[PBEsol] CuAl2PSe2 (I-4m2): E_form = -0.59 eV per atom